Simulation summary

crystal, symmetry, theory, result
Ni6Pt5Ge, Immm, r²SCAN, size of the spin moment per nickel atom with spin-orbit interaction included 0.79 Bohr magnetons; net spin magnetic moment including spin–orbit interaction 5.75 μB per formula unit
tetragonal MgRh2Sn2, "P4/mbm, no. 127", r²SCAN, interband ε_2 at 3 eV 10; interband ε_2 at 5 eV 13
tetragonal Sc2RuAu, "P4/mmm, no. 123", r²SCAN, "unscreened Drude plasma energy 5.55 eV; minimum principal-axis bare plasma energy ħω_p,min 5.30 eV; lowest volume plasmon energy E_p 12.61 eV; plasmonic figure of merit −ε′/ε″ at 633 nm 0.24; α_s (opaque sample) 42 %; fraction of daylight transmitted by a 10-nm-thick film 39 %"
orthorhombic Ni5As, "Cmmm, no. 65", r²SCAN, average Bader volume per Ni atom 10.4 Å3; average Bader volume per As atom 13.8 Å3
tetragonal Y3TaPt12, "P4/mmm, no. 123", r²SCAN, stiffness coefficient c11 293 GPa; stiffness coefficient c12 167 GPa; stiffness coefficient c13 156 GPa; stiffness coefficient c33 289 GPa; stiffness coefficient c44 104 GPa; stiffness coefficient c66 109 GPa
trigonal Li7Pb2, "P-3m1, no. 164", r²SCAN, closest Li–Li contact distance 2.75 angstrom; shortest Li–Pb bond length 2.82 angstrom
AsPSe3, Ima2, r²SCAN+rVV10, average Bader volume per As atom 22.3 Å3; average Bader volume per P atom 19.9 Å3; average Bader volume per Se atom 36.2 Å3
C7H7N3O6, P-1, r²SCAN+rVV10, average Bader volume per C atom 8.0 Å3; average Bader volume per H atom 3.2 Å3; average Bader volume per O atom 16.1 Å3; average Bader volume per N atom 11.9 Å3
Sr2AgZn4In3, P-4m2, r²SCAN, real part of the dielectric function at 633 nm -7.8; imaginary part of the dielectric function at 633 nm 20
monoclinic Ba6Au2TlI3, "C2/m, no. 12", r²SCAN+rVV10, product of resistivity and electron mean free path along the least favourable axis 313 ×10⁻¹⁶ Ω m²
rhombohedral Sb10S3, "R-3m, no. 166", r²SCAN+rVV10, G 24.3 GPa; Young's modulus E 60.4 GPa; Poisson ratio (ν) 0.24; mass per unit volume 5.94 g cm⁻³; bulk modulus under hydrostatic loading 32.6 GPa; A^U 2.8
orthorhombic ErCrB4, "Pbam, no. 55", r²SCAN, E_f -0.74 eV/atom
VWN, P4/nmm, r²SCAN, mean imaginary part of the interband dielectric function from 800 to 2500 nm 43
CmMo2O7F, P2/c, r²SCAN, mean atomic volume 15.6 A^3/atom
monoclinic GdAg3P2S8, "C2/c, no. 15", r²SCAN, average Bader volume per Ag atom 20.3 Å3; average Bader volume per Gd atom 16.6 Å3; average Bader volume per P atom 10.2 Å3; average Bader volume per S atom 27.0 Å3
tetragonal ScMn3Pt12, "P4/mmm, no. 123", r²SCAN, Drude plasma energy ħΩ_p 4.68 eV; RMS Fermi velocity 4.11 ×10⁵ m/s; interconnect figure of merit ρλ 10.4 ×10⁻¹⁶ Ω m²; smallest principal plasma frequency 4.28 eV; ħω_p (max) 4.87 eV; resistivity–mean free path product along the best axis 9.77 ×10⁻¹⁶ Ω m²
orthorhombic Ra2PdH6, "Cmce, no. 64", r²SCAN, E_f -0.51 eV/atom
Pt5Sn, R32, r²SCAN, spectral width of the hyperbolic regime 0.00 eV; mean imaginary part of the interband dielectric function from 800 to 2500 nm 51
monoclinic Ba2CoN2, "C2/m, no. 12", r²SCAN, avg. spin mag. moment per Co (own + induced) 1.91 Bohr magnetons
triclinic K2InTiCl6, "P-1, no. 2", r²SCAN+U+rVV10, hole effective mass m_h* at 7° to the [1−1−1] axis 2.7 m_e; hole effective mass m_h* at 6° to the [1−11] axis 3.1 m_e
orthorhombic BaCu3Zn2, "Cmcm, no. 63", r²SCAN, mean atomic volume 18.2 A^3/atom
Nb3Br8, R-3m, r²SCAN+rVV10, niobium 4d occupation number per atom 4.0; DOS-weighted average of E − E_VBM over occupied Nb 4d states -3.06 eV; bromine 4p occupation number per atom 5.2; DOS-weighted average of E − E_VBM over occupied Br 4p states -4.28 eV
tetragonal LaPdAuGe2, "P4/nmm, no. 129", r²SCAN, mean atomic volume 20.1 A^3/atom
trigonal La2GeAt2, "P-3m1, no. 164", r²SCAN+SOC, r2SCAN+SOC band gap 0.31 eV